First-principles data

Task: estimate the transition-state theory on optB88-vdW//r²SCAN+rVV10 result for the reaction [C2H5O]* + HfI4 → I* + [C2H5O]HfI3 at a full inhibitor layer of ethanol (bound by EtOH → C2H5O* + ½ H2; 6.7 per nm²), less one molecule per cell, on clean (110) surface of tungsten (lateral cell area 1.48 nm², under 10 Pa of gas) (remark: not checked against measurements; from a constrained structure, not a true saddle; the reference layer relaxed to a lower form; the separated products may be too high; the top may be a constrained point on the way into the layer; with estimated vibrations).
Answer: log10 of the net rate per site in s⁻¹, ignoring competing reactions (250 °C) -16.8 and log10 of the net rate per site in s⁻¹, ignoring competing reactions (350 °C) -14.4

Task: estimate the r²SCAN+rVV10 result for the reaction Ru(tmm)(CO)3 → Ru(tmm)(CO)2* + CO (Ru(tmm)(CO)3 = tricarbonyl(trimethylenemethane)ruthenium) at a full inhibitor layer of ethanol (bound by EtOH + OH* → C2H5O* + H2O; 4.5 per nm²), less one molecule per cell, on hydroxylated monoclinic ZrO<sub>2</sub>(-111) with 4.5 bridging OH nm⁻² (supercell area of 1.33 nm²) (remark: not checked against measurements; a spectator ligand has slipped on or left its metal).
Answer: reaction energy (from the separated reactants to the separated products) 1.56 eV

Task: estimate the rev-vdW-DF2//r²SCAN+rVV10 result for the reaction MoCl5 → MoCl4* + Cl* at a full inhibitor layer of CF3C2H4SH (bound by CF3C2H4SH → C3H4SF3* + ½ H2; 5.6 per nm²) on clean (100) surface of TiN (supercell area of 1.78 nm²) (remark: not checked against measurements; the top may be a constrained point on the way into the layer).
Answer: transition-state energy (relative to the separated reactants) 4.96 eV and shift of the transition-state energy by the inhibitor (inhibited less uninhibited surface, each at its best site) 9.79 eV

Q: What does transition-state theory on HSE06-D3(BJ)//r²SCAN+rVV10 give for the reaction N-H* + Ru(EtCp)2 → N-Ru(EtCp)* + EtCpH (Ru(EtCp)2 = bis(ethylcyclopentadienyl)ruthenium) at a full inhibitor layer of phenol (bound by phenol → C6H5O* + H*; 1.7 per nm²), less one molecule per cell, on a-Si<sub>3</sub>N<sub>4</sub> slab terminated by NH<sub>2</sub> (4.3 nm⁻²) and NH (4.3 nm⁻²) (lateral cell area 1.16 nm², under 10 Pa of gas) (remark: not checked against measurements; its edge-sharing tetrahedra may be unusually reactive; one patch of a glass that a learned potential made; the slab has a lower form; with estimated vibrations)?
A: The Arrhenius activation energy of desorption of the gaseous product (250 °C) is 1.19 eV and the log10 of the rate constant of desorption of the gaseous product in s⁻¹ (250 °C) is 6.9.

Task: estimate the optB88-vdW//r²SCAN+rVV10 result for the reaction Ge2H6 → GeH2(GeH3)* + H* on amorphous HfO<sub>2</sub> surface bearing 6.7 OH groups per nm² (supercell area of 1.19 nm²) (remark: not checked against measurements; one patch of a glass that a learned potential made; other bonds change too; the product is barely a minimum).
Answer: reaction energy (from the separated reactants to the adsorbed products) 0.77 eV

Q: What does r²SCAN+rVV10 give for the reaction Si(OH)(OtBu)3 → C12H27O4Si* + H* (by O-H scission; Si(OH)(OtBu)3 = tris(tert-butoxy)(hydroxy)silane) at a full inhibitor layer of (dimethylamino)trimethylsilane (bound by SiMe3(NMe2) → SiC5H14N* + ½ H2; 1.9 per nm²), less one molecule per cell, on clean (0001) surface of ruthenium (supercell area of 1.57 nm²) (remark: an unconfirmed saddle)?
A: The Bader charge of the reacting O atom at the transition state is -1.41 e and the Bader charge of the reacting H atom at the transition state is 0.15 e.

Q: What does transition-state theory on rev-vdW-DF2//r²SCAN+rVV10 give for the reaction Ge-H* + Si3H8 → Ge-SiH(SiH3)2* + H2 on H-covered Si<sub>0.5</sub>Ge<sub>0.5</sub>(100)-(2×1) in which both atoms of every dimer carry one H each (lateral cell area 1.22 nm², under 10 Pa of gas) (remark: this method missed its lab check on sticking probabilities; one random arrangement of the alloy)?
A: The log10 of the net rate per site in s⁻¹, ignoring competing reactions (150 °C) is -15.1, the log10 of the net rate per site in s⁻¹, ignoring competing reactions (250 °C) is -12.3, the log10 of the net rate per site in s⁻¹, ignoring competing reactions (350 °C) is -10.3 and the log10 of the net rate per site in s⁻¹, ignoring competing reactions (450 °C) is -8.9.

Q: What does transition-state theory on optB88-vdW//r²SCAN+rVV10 give for the reaction Ru(dmbd)(CO)3 → RuC9H10O3* (in which the surface's O-H bond parts; Ru(dmbd)(CO)3 = tricarbonyl(2,3-dimethylbutadiene)ruthenium) on hydroxylated h-La<sub>2</sub>O<sub>3</sub>(0001) with 10.0 OH nm⁻² (lateral cell area 1.20 nm², under 10 Pa of gas) (remark: r2SCAN+rVV10 missed its lab check on sticking probabilities; the slab has a lower form; the surface has many forms, and lower ones may exist)?
A: The Arrhenius activation energy of the reaction from the adsorbed state (250 °C) is 0.55 eV, the log10 of the rate constant of the reaction from the adsorbed state in s⁻¹ (250 °C) is 6.2, the log10 of the reverse rate constant in s⁻¹ (250 °C) is 5.6 and the log10 of the forward rate per site in s⁻¹, ignoring the reverse reaction (250 °C) is 0.1.

Task: estimate the transition-state theory on rev-vdW-DF2//r²SCAN+rVV10 result for the reaction [C6H5FN]* + HfCl4 → Cl* + [C6H5FN]HfCl3 at a full inhibitor layer of FC6H4NH2 (bound by FC6H4NH2 → C6H5NF* + ½ H2; 5.4 per nm²), less one molecule per cell, on bare Cu(111) (1.48 nm² cell, gas at 10 Pa) (remark: not checked against measurements; a lower path may exist; from a constrained structure, not a true saddle; the top may be a constrained point on the way into the layer; with estimated vibrations).
Answer: Arrhenius activation energy of the reaction from the adsorbed state (250 °C) 1.58 eV, log10 of the rate constant of the reaction from the adsorbed state in s⁻¹ (250 °C) -1.8 and log10 of the reaction probability per collision (250 °C) -15.8

Task: estimate the transition-state theory on r²SCAN+rVV10 result for the reaction Mo(NtBu)2(NMe2)* + H2 → MoH(NtBu)(NHtBu)(NMe2)* on a-Ta<sub>2</sub>O<sub>5</sub> (4.7 OH/nm²) after the reaction O-H* + Mo(NtBu)2(NMe2)2 → O-Mo(NtBu)2(NMe2)* + HNMe2 (lateral cell area 1.27 nm², under 10 Pa of gas) (remark: not checked against measurements; one patch of a glass that a learned potential made; the product can fall back, so it assumes a further step that takes 1 s; the reference surface relaxed to a lower form; the slab has a lower form; with estimated vibrations).
Answer: log10 of the net rate per site in s⁻¹, ignoring competing reactions (150 °C) -14.5, log10 of the net rate per site in s⁻¹, ignoring competing reactions (250 °C) -11.5, log10 of the net rate per site in s⁻¹, ignoring competing reactions (350 °C) -11.3 and log10 of the net rate per site in s⁻¹, ignoring competing reactions (450 °C) -11.4

Task: estimate the transition-state theory on optB88-vdW//r²SCAN+rVV10 result for MoCl5 adsorbed on a full inhibitor layer of (dimethylamino)trimethylsilane (bound by SiMe3(NMe2) + H* → SiC3H9* + C2H7N; 2.3 per nm²) on hydroxylated rutile-type SnO<sub>2</sub>(110) with 4.7 μ1-OH and 4.7 μ2-OH per nm² (lateral cell area 1.29 nm², under 10 Pa of gas) (remark: not checked against measurements; sensitive to the slab's thickness; with estimated vibrations).
Answer: log10 of the equilibrium fractional coverage by the intact molecule, ignoring reactions (400 °C) -9.8

Q: What does r²SCAN+rVV10 give for tricarbonyl(trimethylenemethane)ruthenium adsorbed on bare amorphous Al2O3 (1.11 nm² cell) (remark: one patch of a glass that a learned potential made; the adsorbed molecule has a nearly broken bond)?
A: The change in the cell's dipole moment on adsorption (positive if its positive end points outward) is 0.53 e Å, the zero-point correction to the adsorption energy is 0.01 eV and the harmonic entropy of adsorption (250 °C, 1 bar) is -195 J/(mol K).